Calculated properties

r²SCAN+rVV10 gives Ba2Cd3Bi4 [Cmce] a volumetric mass density of 8.49 g/cm3, an energy relative to competing phases of -2 meV/atom, a cohesive energy of 2.67 eV per atom and an electronic DOS g(E_F) of 0.32 per eV per atom.